Calculated properties

hexagonal Li3Sb (No. 194), at 4.5 GPa / DFT (r2SCAN) / calculated Eg 0.64 eV; vs experimental value: Li3Sb (α, Na3As type, P63/mmc) at ambient pressure: band gap 1.0 eV (thermal gap, approximate)
alpha-CsPbBr3, uniaxial [110] strain of +3% / GW (G0W0 from LDA) / calculated Eg 2.57 eV